Crystal & Case & Functional & Remark & Solution energy at the most stable site (relative to the free gas, negative if bound, median of 5 cells) [eV] \\
\hline
SiO$_{2}$ (amorphous) & one NH3 molecule & r2SCAN on r2SCAN+rVV10 geometries & not checked against measurements; a learned potential made the glass & -0.52 \\